Computed values

CrB-type ScSi; DFT (PBEsol); energy of formation -0.9 eV per atom